Computed values

* S-site-doped 2H-WS$_{2}$ (P63/mmc) with an atomic ratio Si/(S + Si) of 2.08% (7.7×10²⁰ cm⁻³), bulk layered crystal, periodic array of neutral dopants, at the undoped r2SCAN+rVV10 lattice, no spin-orbit coupling: HSE06 on r2SCAN+rVV10 geometries (remark: not checked against measurements) doping-induced conduction band edge shift (aligned at the host cores) 0.017 eV, spectral weight retained by the conduction band edge 96 %, Si contribution to the conduction band minimum 0.2 %
* W-site-doped 2H-WS$_{2}$ (P63/mmc) with an atomic ratio Mn/(W + Mn) of 4.17% (7.7×10²⁰ cm⁻³), bulk layered crystal, periodic array of neutral dopants, at the undoped r2SCAN+rVV10 lattice, site symmetry mm2, no spin-orbit coupling: r2SCAN on r2SCAN+rVV10 geometries (remark: not checked against measurements; another form is close in energy, and other methods may prefer it) doping-induced conduction band edge shift (aligned at the host cores) 0.035 eV, spectral weight retained by the conduction band edge 83 %, Mn contribution to the conduction band minimum 6.2 %, difference in conduction band edge energy between spin channels (minority minus majority) -0.074 eV
* Ge (Fd-3m) with O on 1.56% of the Ge sites (6.8×10²⁰ cm⁻³), periodic array of neutral dopants, at the undoped r2SCAN lattice, site symmetry mm2, no spin-orbit coupling, conduction band edge taken at L: TASK on r2SCAN geometries (remark: not checked against measurements; another form is close in energy, and other methods may prefer it; its carriers are neither clearly free nor bound) doping-induced conduction band edge shift (aligned at the host cores) 0.059 eV, spectral weight retained by the conduction band edge 85 %, O contribution to the conduction band minimum 0.4 %